Calculations on an O atom (bonded to 2 Ga and 1 Zn; 2.65 Å from the defect) at an O vacancy (charge 0; the missing O was bonded to 2 In and 1 Ga; nearest metals Ga at 1.5 Å, In at 1.8 Å, In at 2.4 Å, Zn at 3.2 Å and Zn at 3.2 Å) in amorphous InGaZnO4 cooled from the melt at 3 K/ps with DFT-r2SCAN (remark: not checked against measurements; a learned potential made the glass; with the core hole its sign may differ) yield an O 1s binding energy shift without final-state effects, relative to the O average in the defect-free film of 0.12 eV and an initial-state oxygen 1s core-electron binding energy minus that of the same atom without the defect of 0.00 eV.

With DFT-r2SCAN, we obtain for an O atom (bonded to 4 Ga; 2.74 Å from the defect) at an O vacancy holding two H (charge +2; as one H on metal and a hydroxyl; the missing O was bonded to 3 Ga; nearest metals Ga at 1.8 Å, Ga at 1.9 Å, Ga at 2.2 Å, Ga at 2.8 Å and Ga at 2.9 Å) in amorphous Ga2O3 (remark: not checked against measurements; a learned potential made the glass; without the cell's charged background, about 0.2 eV higher per unit of positive charge; with the core hole its sign may differ) an O 1s binding energy shift without final-state effects, relative to the O average in the defect-free film of 0.16 eV and an initial-state oxygen 1s core-electron binding energy minus that of the same atom without the defect of 0.12 eV.